Computed values

Within GGA-PBE, LuVN2F2 (P-4m2) (on the lattice of LuTaN2F2) is found to have an average V-site bond length (4 nearest neighbors) of 1.982 angstrom.